[PBEsol] tetragonal Pd₆CdSb in No. 123, in the unit cell of Pd₆InSb: density of states within about 0.2 eV of the Fermi level = 0.688 states/eV per atom
[PBEsol] orthorhombic Al₈P₅Bi₃ in No. 38 (remark: without LO-TO splitting): highest zone-center phonon = 415 cm-1
[PBEsol+SOC] cubic Ti₂CoMg in No. 216, in the unit cell of Mn₂CoMg: density of states within about 0.2 eV of the Fermi level = 1.083 states/eV per atom, largest spin moment on one atom = 0.738 μB, largest orbital moment on one atom, in size = 0.017 μB
[r2SCAN] orthorhombic NiVO₄ in No. 74, (001)-plane biaxial strain: -1.2%: longest distance from Ni to its first shell of neighbours = 2.092 Å, strain normal to the (001) plane = 0.733 %
[r2SCAN] tetragonal GaBSb₂ in No. 115: elastic constant C44 = 59.99 GPa, Poisson's ratio (Hill average) = 0.215, Vickers hardness (empirical estimate) = 7.701 GPa, longitudinal speed of sound in a polycrystal = 4.924 km/s, transverse speed of sound in a polycrystal = 2.966 km/s, elastic Debye temperature = 342.4 K
[HSE06] monoclinic ZnBi₂O₄ in No. 12 (remark: doubtful): electron effective mass = 0.60 m_e
[r2SCAN] cubic Hf₃Sn in No. 223, in the unit cell of Nb₃Sn: Poisson's ratio (Hill average) = 0.342, longitudinal speed of sound in a polycrystal = 4.495 km/s, transverse speed of sound in a polycrystal = 2.203 km/s, elastic Debye temperature = 277.8 K
[SevenNet-0 (machine-learned potential)] rhombohedral CoPtAl₆ in No. 160: formation energy = -0.13 eV/atom